Q: What does HSE06+D3(BJ) give for Sn4ZrSe10 (P-3m1)?
A: The calculated width of the largest electronic gap close to EF is 1.129 eV and the calculated energy gap between occupied and unoccupied states is 1.129 eV.

Task: estimate the hybrid DFT (HSE06) result for a neutral Sn vacancy defect (VSn) in Sn2PbSrO6 (Imm2) (periodic cell with 30 atoms).
Answer: calculated width of the largest electronic gap close to EF 1.382 eV and calculated energy gap between occupied and unoccupied states 1.249 eV